First-principles data

crystal	space group	system	functional	remark	density of states within about 0.2 eV of the Fermi level [states/eV per atom]
Si3CGe2	P3m1	+3% biaxial strain in the (0001) plane, other dimensions held	optB88-vdW	-	0.082
TiVO4	Cmmm, no. 65	+1% biaxial strain in the (001) plane	DFT (LDA)	doubtful: the average over energy may be far from the value at the Fermi level itself, and can even change the other way	0.481